DFT results

With r2SCAN+rVV10, we obtain for a surface Ti atom (bonded to 5 N, and to Si of the adsorbate; 0.1 Å below the adsorbate-free surface's top heavy atom) beside reacted SiCl4 (split into Cl3Si (on Ti) and Cl (on Ti)) on bare TiN(100) (coverage 0.86 per nm²) (remark: other products may be lower) a shortest bond length Ti-N of 2.09 Å, a longest bond length Ti-N of 2.16 Å and a bond length Ti-Si (to the adsorbate) of 2.63 Å.
With HSE06 on r2SCAN geometries, we obtain for a Zn atom (bonded to 4 O; 2.99 Å from the defect) at an O vacancy holding two H (charge +2; as one H on metal and a hydroxyl; the missing O was bonded to 1 In and 3 Zn; nearest metals Zn at 1.9 Å, Zn at 1.9 Å, In at 2.4 Å, Zn at 2.5 Å and Zn at 3.0 Å) in amorphous In-Zn-O with In:Zn = 1:3 (remark: such values missed their lab check; a learned potential made the glass) a quadrupole coupling C_Q of ⁶⁷Zn of -22.6 MHz.
Calculations on 1L H-WSTe (S-W-Te, S side down) on 1L MoSe₂ in the AbA CaC configuration (sites lettered from the bottom, anions in capitals, strained to a common lattice) with optB86b-vdW (remark: not checked against measurements) yield an electrostatic potential step (vacuum above minus below) of 1444.2 mV, an interlayer shear mode of rigid layers of 15.6 cm-1 and an interlayer breathing mode of rigid layers of 27.9 cm-1.
Calculations on HBr-covered Ge(100), 4.7 molecules/nm² adsorbed on the clean p(2×2) buckled-dimer reconstruction (1.28 nm² cell) with r2SCAN+rVV10 (remark: a rebuilt layer, which a real surface needn't reach) yield a number of broken back bonds in the cell of 2.
With optB88-vdW//rev-vdW-DF2, we obtain for the surface reaction Ni(CH₃CH(CH₃)NC(CH₃)NC(CH₃)CH₃)(ads) → Ni(ads) + CH₃CH(CH₃)NC(CH₃)NC(CH₃)CH₃(ads) on NiAl(110), Al/Ni-terminated (remark: this method puts whole depositions too far uphill) a reaction energy (each species adsorbed separately) of 0.33 eV.
Calculations on perovskite SrTiO3 with 1 Zr for Ti in 4 formula units ((111) film at 0% biaxial strain, space group P1, pseudocubic axes a ≤ b ≤ c) with DFT-PBEsol (remark: not checked against measurements; for one orientation of the dopants; the cell is polar, so this may be a frozen ferroelectric's response; omits the quantum motion that keeps real SrTiO3 non-polar; includes local shifts around the defects) yield an ionic polarization from formal charges of 15.1 μC/cm².
Calculations on wurtzite-structure Al₀.₇₅Sc₀.₂₅N with 8.33% of its cation sites occupied by B ((0001) film at -3% biaxial strain, one quasi-random Al32Sc12B4N48 cell, uniform polarization reversal through the layered hexagonal structure) with DFT (LDA) (remark: not checked against measurements) yield a switching barrier of 318.2 meV per formula unit and an energy of the reversed state relative to the start, with the dopants left in place of -19.1 meV per formula unit.
With DFT-HSE06, we obtain for wurtzite AlN with Be on 6.25% of the cation sites and compensating vacancies on 2.08% of the N sites (stress-free, one quasi-random Al45Be3N47 cell) (remark: the same calculation in r2SCAN+rVV10 missed its lab check) an optical permittivity perpendicular to c of 4.14 and an optical permittivity along c of 4.33.
Calculations on the reaction [C5H7O2]* + Mo(NtBu)2(NMe2)2 → NMe2* + [C5H7O2]Mo(NtBu)2(NMe2) (Mo(NtBu)2(NMe2)2 = bis(tert-butylimido)bis(dimethylamido)molybdenum) at a full inhibitor layer of acetylacetone (enol) (bound by Hacac + OH* → C5H7O2* + H2O; 3.6 per nm²) on non-crystalline Al₂O₃ with 7.2 surface OH groups per square nanometer (1.11 nm² cell, gas at 10 Pa) with transition-state theory on HSE06-D3(BJ)//r2SCAN+rVV10 (remark: not checked against measurements; a lower path may exist; crowded by its periodic images; from a constrained structure, not a true saddle; one patch of a glass that a learned potential made; the final products' energy is unknown; the slab has a lower form; with estimated vibrations) yield a log10 of the net rate per site in s⁻¹, ignoring competing reactions (150 °C) of -74.4, a log10 of the net rate per site in s⁻¹, ignoring competing reactions (250 °C) of -61.3 and a log10 of the net rate per site in s⁻¹, ignoring competing reactions (350 °C) of -52.3.
Calculations on Mo(C₆H₆)(CO)₃* dissociation into Mo(C₆H₆)(CO)₂* and CO* on O-precovered Mo(110) (11.4 O/nm²) (1.75 nm² cell) with r2SCAN+rVV10//rev-vdW-DF2 (remark: the same calculation in rev-vdW-DF2 missed its lab check on clean surfaces' barriers; the layer has a lower arrangement that the search missed; the layer rearranges into a higher form than its reference, and a lower one may exist; the clean surface's cell may differ in width) yield an energy of the transition state less that on the clean surface, both relative to the gas of 3.23 eV.
With HSE06-D3(BJ)//r2SCAN+rVV10, we obtain for the reaction benzaldehyde → C7H6O(CH3)* (in which the surface's Si-C bond parts, with what it took from the surface in brackets) on methylated amorphous SiO2 (a model of SiOCH), with 2.8 Si-CH3 and 1.4 OH per nm² (1.45 nm² cell) (remark: not checked against measurements; one patch of a glass that a learned potential made; the slab may have a lower form) a reaction energy (from the separated reactants to the adsorbed products) of -1.76 eV.
Calculations on B_Si in titanium disilicide in Cmcm (the 4c Si site whose nearest neighbor is Si at 2.38 Å) with DFT-r2SCAN yield a relaxation volume (216-site supercell) of -7.1 Å³, a distance from the defect atom to the nearest Si atom of 2.07 Å, a displacement of the B defect atom from the center of its site of 0.31 Å and a Bader charge of the B defect atom of -1.60 e.
With DFT-r2SCAN, we obtain for H interstitial migration in trinickel silicide in Pm3̄m (remark: not checked against measurements) a migration barrier for diffusion in three dimensions (without zero-point energy) of 1.37 eV and a migration barrier for diffusion in three dimensions (with zero-point energy) of 1.37 eV.
With optB88-vdW//rev-vdW-DF2, we obtain for CH₃CHO(a) → CH₂CHO(a) + H(a) on the Ru(0001) facet (remark: the same calculation in rev-vdW-DF2 missed its lab check) an activation barrier from the adsorbed reactant of 0.39 eV and an energy of the transition state relative to the gas-phase reactant of -0.83 eV.
With DFT-HSE06, we obtain for oxygen vacancy (V_O) close to the interface between amorphous Al₂O₃ and amorphous In₃GaZn₂O₈ (5.4 Å into the amorphous In3GaZn2O8 from interface 1, at a site bonded to 3 In + 1 Zn, Fermi level at the VBM of amorphous In3GaZn2O8, against O2 molecules) (remark: one site in one model; a nearby site is lower; a lower state of another sort isn't counted; a lower structure may be missing; not checked against measurements) a formation energy (charge +2) of -1.31 eV.
Calculations on Hf₀.₅Zr₀.₅O₂ in the monoclinic P21/c phase with cation-site fractions of 12.5% Al and 6.25% Ge and a compensating O-site vacancy fraction of 3.12% (stress-free, one quasi-random Hf13Zr13Al4Ge2O62 cell) with r2SCAN+rVV10 yield a mean Bader charge of Al of 2.59 e, a mean Bader charge of Hf of 2.72 e, a mean Bader charge of Zr of 2.68 e, a mean Bader charge of Ge of 2.51 e and a mean Bader charge of O of -1.38 e.
Calculations on a B_Al-Hᵢ pair in wurtzite aluminum nitride in P6₃mc (charge -1, Cs symmetry) with PBEsol at r2SCAN's lattice yield a bond length B-H (at the defect) of 1.238 Å.
Calculations on gas-phase H₂NO fragmenting into HNO and atomic hydrogen with PBE0-D3(BJ)//ωB97X-D3(BJ) (remark: not checked against measurements) yield a bond dissociation energy at 0 K of 2.94 eV.
With ωB97X-D3(BJ), we obtain for gaseous TeF3 (name: tellurium trifluoride) a shortest Te-F distance (center to ligand) of 1.859 Å, a longest Te-F distance (center to ligand) of 1.940 Å, a smallest F-Te-F angle of 84 degrees and a largest F-Te-F angle of 167 degrees.
With DFT-r2SCAN, we obtain for cubic In₂O₃ (space group Ia-3) in which Sb replaces 3.12% of the In atoms (9.5×10²⁰ cm⁻³) (periodic array of neutral dopants, site beside 6 O, at the undoped r2SCAN lattice, site symmetry -3, no spin-orbit coupling) (remark: the same calculation in HSE06 missed its lab check; another form is close in energy, and other methods may prefer it; the Fermi level is uncertain) a Fermi level above the valence band edge of 3.174 eV and a rise of the absorption edge of 1.551 eV.
With DFT-r2SCAN, we obtain for a silicon dangling bond back-bonded to three nitrogen atoms near the interface of Si₃N₄ on polar GaN faces (1.0 Å into the amorphous Si3N4 from interface 2, the N face, (000-1), of GaN against Si3N4, total charge 0, reaction: Si• + HF → Si-F + H) (remark: one path at one site in one model; the released atom ends up bonded, not free; not checked against measurements) a forward barrier of 0.27 eV.
Calculations on an antiparallel bilayer of Bi2Se3 on InSe in AbbA CbAcB stacking (sites lettered from the bottom, anions in capitals, strained to a common lattice) with optB86b-vdW (remark: not checked against measurements; sensitive to the choice of valence shells) yield an energy relative to AbbA BaCbA stacking of -17.12 meV per unit cell and an interlayer spacing between the facing atomic planes of 2.795 Å.
Calculations on C-site O impurity at the basal 30° Shockley partial dislocation with Si core in silicon carbide in P6₃mc (4H polytype, Burgers vector 1/3⟨1-100⟩, line along ⟨11-20⟩, glide plane (0001), core structure: glide set, with its core atoms paired along the line, one defect per 12.3 Å of line) with HSE06 on r2SCAN geometries (remark: the same calculation in r2SCAN missed its lab check in Si) yield a binding energy to the dislocation (positive if they attract, Fermi level 0.72 eV above the valence band) of 0.47 eV and a binding energy to the dislocation (positive if they attract, Fermi level 2.96 eV above the valence band) of 1.72 eV.
Calculations on an O atom (bonded to 1 In, 1 Ga and 1 Zn; to 1 In, 1 Ga and 2 Zn without the defect; 3.05 Å from the defect) at an O vacancy (charge +2; the missing O was bonded to 1 In, 2 Ga and 1 Zn; nearest metals Ga at 2.1 Å, Ga at 2.2 Å, In at 2.7 Å, Ga at 3.0 Å and Zn at 3.1 Å) in amorphous oxide with a metal composition of In:Ga:Zn = 2:1:1 with LAK on r2SCAN geometries (remark: such values missed their lab check; a learned potential made the glass; includes a lasting rearrangement of the glass) yield a quadrupole coupling C_Q of ¹⁷O of 2.03 MHz.